DFT results

DD-RSH-CAM gives tungsten(IV) selenide (space group P-6m2, no. 187) a computed band gap of 1.6 eV. Experimentally, WSe2 (P63/mmc) has a band gap of 1.22 eV (indirect).
vdW-DF2 gives hexagonal tricobalt nitride (-0.5% biaxial strain in the (11-20) plane) a computed band gap of 0.0 eV.
DFT (LDA) predicts that TaNbPtCo3 (space group R3m, no. 160) has a computed band gap of 0.0 eV.
DFT-HSE06 gives LN-type zinc tin trioxide a computed band gap of 3.2 eV. In the lab, ZnSnO3 (R3c) shows a band gap of 3.4 eV.
DFT-HSE06 predicts that Mg2Ir3Ga (space group R-3m, no. 166) (on the lattice of Mg2Co3Ga) has a computed band gap of 0.0 eV.
r²SCANh gives KGaBr6 (space group P1, no. 1) (-3% uniaxial strain along [001], other dimensions held) a computed band gap of 3.1 eV.
DFT-HSE06 gives Pb5SnZnSe7 (space group R3m, no. 160) (+2% uniaxial strain along [0001]) a computed band gap of 0.6 eV.
SCAN0 gives Cu2CdGeS4 (space group P1) a computed band gap of 2.4 eV. Experiment gives Cu2CdGeS4 (orthorhombic, Pmn21) a band gap of 2.05 eV.